crystal & space group & system & functional & result \\
\hline
tetragonal LaScAl$_2$O$_6$ & P4/mmm & with the lattice vectors of LaYAl$_2$O$_6$ & DFT-PBE & mean distance to the closest neighbouring atom 2.033 angstrom; average distance from the Sc site to its 12 nearest neighbors 2.637 angstrom \\
hexagonal Mg$_2$Ti$_3$O$_8$ & P6$_3$mc & with the lattice vectors of Mg$_2$Zr$_3$O$_8$ & DFT-PBE & mean distance to the closest neighbouring atom 2.040 angstrom; average distance from the Ti site to its 6 nearest neighbors 2.061 angstrom \\